AlIn$_{3}$O$_{6}$ (space group R3, rhombohedral), Zn$_{\mathrm{Al}}$, 1 in 4; GGA-PBE; cell parameter a 5.417 Å; cell parameter along the c axis 14.36 Å; doped-site bond distance d$_{avg}$, averaged over the 6 nearest neighbours 2.112 Å; relative variation of the volume per atom 1.627 %
Zn$_{2}$SSe (space group R3m, rhombohedral), (11$\bar{2}$0)-oriented surface, 7.8 Å film; LDA; VBM depth below vacuum 5.9 eV
CuAu-type BiNa, Ti$_{\mathrm{Na}}$, 1 in 16; r²SCAN; density of states within about 0.4 eV of the Fermi energy 0.336 states/eV per atom; spin polarization near E$_{F}$ 14.35 %; total spin moment m$_{s}$ of the cell 1.511 μ_B; maximum spin magnetic moment on a single atom 1.514 μ_B
wurtzite magnesium telluride, under -0.75% of biaxial strain in the (0001) plane; B3LYP; calculated largest energy gap near the Fermi level 3.705 eV; calculated energy of the lowest unoccupied state relative to the highest occupied state 3.705 eV; vs experiment: unstrained MgTe (β, wurtzite, P63mc): band gap = 3.49 eV (direct)
ReTi$_{2}$B$_{2}$ (space group P4/mbm, tetragonal), Pb$_{\mathrm{Re}}$, 1 in 6; GGA-PBEsol; density of states within about 0.4 eV of the Fermi energy 0.304 states/eV per atom
Al5PAs4 (space group I-4); LDA; calculated largest energy gap near the Fermi level 1.526 eV; calculated energy of the lowest unoccupied state relative to the highest occupied state 1.526 eV
alpha-gallia (space group R$\bar{3}$c, rhombohedral), (0001)-oriented surface, 6.7 Å film; HSE06@PBE; VBM depth below vacuum 8.5 eV
NiAgCu2 (space group P21/m); EAM (force field); wavenumber of the lowest-lying optical phonon at the Brillouin zone centre (negative if imaginary) 49.56 cm-1
Ga$_{3}$In$_{2}$P$_{5}$ (space group R3m, rhombohedral), (11$\bar{2}$0)-oriented surface, 4.0 Å film; GGA-PBEsol; electron affinity 3.8 eV
Cs₃K₃ZnSe₄ (space group P6₃mc); GGA-PBEsol (remark: doubtful); direction-averaged hole mass m$_{h}$ (harmonic mean) 1.265 mₑ
SnSSe, free-standing 2D crystal; r²SCAN (remark: doubtful); VBM depth below vacuum 6.5 eV
nickel subsulphide (space group R32, rhombohedral), (0001)-oriented surface, 14.0 Å film; PET-OMat-S (machine-learned potential); surface energy per unit area 1.1 J m⁻²
ZrHf$_{3}$SeS$_{7}$, free-standing 2D crystal; r²SCAN; VBM depth below vacuum 6.5 eV
Sn$_{3}$Li$_{4}$GeN$_{4}$O$_{4}$ (space group P1, triclinic); PBE+D3; direction-averaged hole mass m$_{h}$ (harmonic mean) 0.833 mₑ
ZnAgTi$_{2}$ (space group P4/mmm, tetragonal), (110)-oriented surface, 6.0 Å film; GGA-PBE (remark: doubtful); work function φ 4.0 eV
Ta$_{3}$C$_{2}$N (space group R32, rhombohedral); MACE-MPA-0 (machine-learned potential); transverse acoustic velocity v$_{T}$ in polycrystalline form 2.639 km/s; Debye temperature Θ$_{D}$ from the average sound velocity 392.7 K
W4Se5Te3 (space group P3m1), Sb substituting for W (site 2 of 4), 1 in 12; GGA-PBE (remark: doubtful: it includes the strain energy of another functional's geometry); substitution energy 3.3 eV
BiSb$_{3}$Te$_{6}$ (space group Cm, monoclinic), Te$_{\mathrm{Sb}}^{×}$ (site 2 of 3), 30-atom cell; LDA; calculated energy of the lowest unoccupied state relative to the highest occupied state 0.000 eV
Mo$_{3}$NaS$_{3}$ (space group P6$_{3}$/m, hexagonal), (0001)-oriented surface, 11.1 Å film; GGA-PBE; work function φ 4.5 eV
MoSnSrO$_{6}$ (space group P312, trigonal), Sn$_{\mathrm{i}}^{×}$, 27-atom cell, from the pure elements; GGA-PBEsol; formation enthalpy 1.5 eV
Ge2N2O (space group Cmc21), (110) surface, 19.7 Å film; PBE0@PBE; electron affinity 3.5 eV
In2GaP3 (space group Cmc21); LDA; theoretical Vickers hardness (H$_{v}$, empirical model) 5.961 GPa; longitudinal acoustic velocity (polycrystalline average) 5.233 km/s; transverse acoustic velocity v$_{T}$ in polycrystalline form 2.893 km/s; Debye temperature Θ$_{D}$ from the average sound velocity 337.4 K
MoHfC (space group P3m1, trigonal), (11$\bar{2}$0)-oriented surface, 4.7 Å film; GGA-PBE; surface energy per unit area 2.6 J m⁻²
IrPt (space group R-3m), (10-10) surface, 6.3 Å film; LDA; work function φ 5.9 eV
GeCrTe3, Al substituting for Cr in a sheet, 1 in 6; rSCAN; electron affinity 4.5 eV
Si$_{3}$C$_{2}$Ge (space group Imm2, orthorhombic), (100)-oriented surface, 9.4 Å film; PET-OMAD-S (machine-learned potential); surface energy per unit area 1.6 J m⁻²
Ni2Cu3 (space group C2/m); MACE-MPA-0 (machine-learned potential); bulk modulus 152 GPa
beta-germanium(IV) nitride (space group P6$_{3}$/m, hexagonal), Vac$_{\mathrm{N}}^{×}$ (site 1 of 2), 28-atom cell, N-rich; SevenNet-0 (machine-learned potential); formation enthalpy 2.1 eV
NiFe$_{2}$ (space group P$\bar{3}$m1, trigonal), (0001)-oriented surface, 12.1 Å film; revPBE; density of states within about 0.2 eV of the Fermi energy 1.149 states/eV per atom; spin polarization near E$_{F}$ -72.57 %; maximum spin magnetic moment on a single atom 3.006 μ_B
Al$_{3}$YP$_{3}$N (space group Cm, monoclinic); GGA-PBEsol; formation energy from the elements -0.9 eV per atom
wurtzite boron nitride, (10$\bar{1}$0)-oriented surface, 8.8 Å film; r²SCAN; nearest-neighbor distance averaged over all atoms 1.495 Å; geometric slab thickness excluding atomic radii 7.239 Å; shortest interatomic distance 1.388 Å
TiNaAsCl (space group R3m, rhombohedral); LDA; cell parameter a 3.493 Å; cell parameter along the c axis 21.39 Å; crystallographic density D$_{x}$ 3.994 g/cm³; nearest-neighbor distance averaged over all atoms 2.603 Å; shortest interatomic distance 2.502 Å